Simulation summary

With r2SCAN, we obtain for Cl substitution for Ti at the (131) TB of C54 TiSi2 (most stable site, one solute atom per 0.73 nm², with a the shortest axis and c the longest) a shortest Cl-Ti distance from the solute of 2.37 Å, a shortest Cl-Si distance from the solute of 2.67 Å, a net Bader charge of the Cl solute of -0.78 e and a Voronoi volume V_V of solute Cl of 16.0 Å^3.

With r2SCAN, we obtain for chlorine at the coincidence-lattice interface between the (111) face of Ir and the (0001) face of Ti (energetically most stable site, one solute per 1.02 nm², matched 16:13 in surface cells, 13.9° rotated, Ti at 2.7% and 2.7% strain) (remark: an idealized interface, with no sites tried inside the Ti; the interface's composition is only metastable; a lower structure may exist; a lower, rearranged form isn't counted) a shortest Cl-Ti distance from the solute of 2.22 Å, a shortest Cl-Ir distance from the solute of 2.28 Å, a net Bader charge of the Cl solute of -0.76 e, a μ_Hirshfeld(Cl solute) of 0.00 μB and a Voronoi volume V_V of solute Cl of 15.0 Å^3.

With r2SCAN, we obtain for Cl at the coincidence interface of Mo(110) with Ti-terminated TiN(111) (most stable site, one solute atom per 0.98 nm², matched at 14:13 surface cells, rotated by 0.8°, TiN strained by 0.2% and -2.7%) (remark: an idealized interface, with no sites tried inside the TiN) a shortest Cl-Ti distance from the solute of 2.43 Å, a shortest Cl-Mo distance from the solute of 2.50 Å, a shortest Cl-N distance from the solute of 3.29 Å, a net Bader charge of the Cl solute of -0.97 e, a μ_Hirshfeld(Cl solute) of 0.00 μB and a Voronoi volume V_V of solute Cl of 16.4 Å^3.